Calculated properties

Sn2BaO3 (space group Imma) was studied in HSE12, where its theoretical energy gap equals 1.47 eV.